compound & symmetry & system & functional & F-N distance (in the most stable configuration found) [Å] \\
\hline
Al & #225 & defect pair of interstitial nitrogen and off-center fluorine substituting for aluminum, 108-atom host supercell & r²SCAN & 2.69 \\